{"formula": "Si2GeS6", "sg": "Fdd2", "xc": "DFT (PBEsol)", "ε(0)": 7}
{"formula": "c-BN", "case": "under uniaxial strain of -1% in the [001] direction", "xc": "DFT (PBEsol)", "ε(0)": 7, "experiment": "unstrained BN (cubic, F-43m): static permittivity 7"}
{"formula": "Na2ZrF6", "sg": "P-31m", "xc": "DFT (PBEsol)", "ε(0)": 6}
{"formula": "K3Bi3Te2SSe3", "sg": "Cm", "xc": "DFT (PBEsol)", "remark": "doubtful", "ε(0)": 33}
{"formula": "Na2ThPbSeS3", "sg": "Pm", "xc": "r2SCAN meta-GGA", "ε(0)": 21}
{"formula": "BiTeF", "sg": "P63mc", "case": "+2% biaxial strain in the (0001) plane", "xc": "DFT (PBEsol)", "ε(0)": 40}
{"formula": "Te3SeO12", "sg": "P2", "xc": "r2SCAN meta-GGA", "ε(0)": 10}
{"formula": "NaSr2CsCl6", "sg": "R3", "xc": "r2SCAN meta-GGA", "ε(0)": 7}
{"formula": "Mg3S2Se", "sg": "Immm", "xc": "DFT (PBEsol)", "ε(0)": 16}
{"formula": "ZrRhAs", "sg": "F-43m", "xc": "DFT (PBEsol)", "ε(0)": 23}
{"formula": "Mg2Sb2SeS3I2", "sg": "Cm", "xc": "r2SCAN meta-GGA", "ε(0)": 25}
{"formula": "BaO", "sg": "F-43m", "xc": "r2SCAN meta-GGA", "ε(0)": 9, "experiment": "BaO (Fm-3m): static permittivity 34 (298 K)"}
{"formula": "CsNaPH", "sg": "P3m1", "case": "1 GPa", "xc": "SG4", "ε(0)": 10}
{"formula": "Ba2BiTaO6", "sg": "R-3", "case": "at 5 GPa", "xc": "DFT (PBEsol)", "ε(0)": 60}
{"formula": "ordered Sn0.5Ge0.5O2", "sg": "I41md", "xc": "DFT (PBEsol)", "remark": "doubtful", "ε(0)": 17}
{"formula": "BaSnPbO3", "sg": "Cc", "xc": "r2SCAN meta-GGA", "ε(0)": 12}